{"formula": "CsICl2", "sg": "R-3m", "xc": "WC", "computed lowest direct bandgap [eV]": 2.482}
{"formula": "anatase titanium(IV) oxide", "sg": "I41/amd", "xc": "GW (G0W0@PBEsol)", "computed lowest direct bandgap [eV]": 3.962, "experimental value": "smallest direct gap = 3.5 eV (anatase)"}
{"formula": "ordered Mo0.5W0.5S2", "sg": "P-3m1", "xc": "PBE+D3(BJ)", "computed lowest direct bandgap [eV]": 1.512, "experimental value": "Mo0.5W0.5S2 (alloy, P63/mmc): smallest direct gap = 1.86 eV (300 K, A exciton transition energy, exciton binding not added)"}
{"formula": "wurtzite cadmium monosulfide", "case": "-0.8% strain applied along the [11-20] axis", "xc": "PBE0", "computed lowest direct bandgap [eV]": 2.708, "experimental value": "unstrained CdS (P63mc): band gap = 2.4 eV (bulk)"}